DFT results

Q: What does r2SCAN+rVV10 give for Ag9Al5Zn [#146]?
A: The DOS near EF (about ±0.4 eV) is 0.288 states/eV per atom.

Task: estimate the DFT-PBEsol result for L12 Pd3Y (cell parameters taken from NpPd3).
Answer: DOS near EF (about ±0.4 eV) 0.621 states/eV per atom

Q: What does DFT (LDA) give for AlIn5P3Sb3 [#38] (uniaxially strained by +1.6% along [010])?
A: The DOS near EF (about ±0.4 eV) is 0.387 states/eV per atom.

Q: What does v2-sregTM give for CuFe2Ru9 [#123]?
A: The DOS near EF (about ±0.4 eV) is 1.095 states/eV per atom, the near-EF spin polarization is -2.70 % and the maximum local spin moment is 1.720 Bohr magnetons.

Task: estimate the DFT-PBEsol result for Fe5Si7 [#107] (ε_biax = -2% in the (001) plane).
Answer: DOS near EF (about ±0.4 eV) 0.805 states/eV per atom, near-EF spin polarization -21.20 %, maximum local spin moment 0.481 Bohr magnetons and average of the two in-plane principal stresses (tension taken as positive) -6.288 GPa

Task: estimate the DFT-PBEsol result for Al3In3P5Sb [#156] (ε_biax = +3% in the (10-10) plane).
Answer: DOS near EF (about ±0.4 eV) 0.123 states/eV per atom, strain energy per atom 15.80 meV atom⁻¹ and average of the two in-plane principal stresses (tension taken as positive) 3.445 GPa

Q: What does AM05 give for Nb3Ni4Ru5 [#47] (ε_biax = -2% in the (100) plane)?
A: The DOS near EF (about ±0.4 eV) is 0.853 states/eV per atom.

Q: What does DFT-HSE06 give for NbTiSn2Se8 [C2/m]?
A: The DOS near EF (about ±0.4 eV) is 0.263 states/eV per atom.